Within r2SCAN, Rb7Cu3O8 (P1, no. 1) is found to have a mean Bader atomic volume of rubidium of 25.5 Å^3, a mean Bader atomic volume of copper of 13.1 Å^3 and a mean Bader atomic volume of oxygen of 16.3 Å^3. Within r2SCAN, Zr6In2H (Fm-3m, no. 225) is found to have an absorption cross section per particle volume (C_abs/V) for a small sphere immersed in water, 400 to 700 nm of 15 μm²/μm³ and an absorption cross section per particle volume (C_abs/V) for a small sphere immersed in water, 700 to 1350 nm of 4.8 μm²/μm³. K2Au3 (Immm, no. 71) was studied in r2SCAN, where its absorption cross section per particle volume (C_abs/V) for a small sphere immersed in water, 400 to 700 nm equals 22 μm²/μm³ and its absorption cross section per particle volume (C_abs/V) for a small sphere immersed in water, 700 to 1350 nm equals 10 μm²/μm³. Within r2SCAN, LaScRh (P4/nmm, no. 129) is found to have a volume of 24 Å³ per atom. Within r2SCAN, Sc2NbGe2 (P4/mbm, no. 127) is found to have a N_3d(E_F) of Sc in states/(eV·Sc atom) of 0.37, a N_4d(E_F) of Nb in states/(eV·Nb atom) of 0.59, a N_4s(E_F) of Ge in states/(eV·Ge atom) of 0.003 and a N_4p(E_F) of Ge in states/(eV·Ge atom) of 0.11. Within r2SCAN+U, Fr2KMn2F7 (I4/mmm, no. 139) is found to have a m_e* (DOS) of 0.43 m0, a N_C (300 K) of 7.1e+18 cm⁻³, a CB1–CB2 separation within the CBM spin channel of 1.10 eV, an effective mass of holes of 36 m0, a DOS effective mass m*_DOS (holes) of 24 m0 and a 300 K effective density of valence-band states N_V of 2.9e+21 cm⁻³. Ba2AuO2Br (R-3m) was studied in HSE06, where its calculated E_g^dir equals 3.48 eV, its calculated E_gap with SO coupling equals 3.36 eV and its calculated smallest direct gap including spin–orbit coupling (SOC) equals 3.36 eV. Rh5Ga2Si (Pbam) was studied in r2SCAN, where its volume equals 13 Å³ per atom.